Calculated properties

Q: What does r2SCAN+rVV10 give for a neutral Mg atom on In's site in adsorbate-free InP(110) (1.47 nm² cell)?
A: The average Mg–host bond length in the topmost atomic layer is 2.49 Å, the average Mg–host bond length for Mg in the second atomic layer is 2.55 Å, the mean distance from Mg in the third atomic layer to its bonded host neighbours is 2.52 Å, the mean Mg-host bond length in the third subsurface layer is 2.52 Å and the mean distance from magnesium in the sixth atomic layer to its bonded host neighbours is 2.52 Å.

Q: What does transition-state theory on ωB97M-V//r2SCAN+rVV10 give for the reaction H2(g) + C2H5* → H* + C2H6(g) (exchange with a surface group; the molecule's H atom bonds to the surface group's C atom, and the rest of the molecule stays on the surface) at a surface Ga atom on otherwise uncovered (10-10) surface of GaN (a neighbouring N bears H, 1.32 nm² cell) (remark: not checked against measurements)?
A: The log10(rate/s⁻¹) per free site from the gas at 1 Torr, 700 °C is -3.3, the log10(rate/s⁻¹) per free site from the gas at 1 Torr, 900 °C is -2.1 and the log10(rate/s⁻¹) per free site from the gas at 1 Torr, 1100 °C is -1.3.

Task: estimate the HSE06-D3(BJ)//r2SCAN+rVV10 with a CCSD(T) cluster correction result for the reaction O-Ti(OEt)3* + H2O → O-Ti(OH)(OEt)2* + EtOH (co-reactant's ligand exchange; following O-H* + Ti(OEt)4 → O-Ti(OEt)3* + EtOH; the grafted Ti is bonded to one O of the surface) on OH-terminated α-cristobalite SiO2(101) with 4.9 OH nm⁻² as single silanols (1.63 nm² cell) (remark: r2SCAN+rVV10 missed its lab check on barriers).
Answer: barrier height ΔE‡ referenced to the adsorbed reactant state 0.44 eV, transition-state energy relative to the separated reactants -0.24 eV, activation barrier for the reverse reaction, starting from the adsorbed products 0.35 eV and overall kinetic barrier (largest E_later − E_earlier over all pairs of states, counting desorption) 1.06 eV

Task: estimate the PBEsol on rescaled r2SCAN geometries result for P bound to the Al vacancy in cubic cobalt aluminide (CoAl) in Pm-3m, cubic (P next to 8 Co and 6 Al) (remark: not checked against measurements; run without spin, though r2SCAN would give the crystal moments; the small cell strains the interstitial, raising its energy).
Answer: binding energy of interstitial phosphorus to the vacancy excluding ZPE (positive for attraction) 8.15 eV and trapping energy of interstitial phosphorus at the vacancy (positive if trapping is favourable, including r2SCAN zero-point energy) 8.18 eV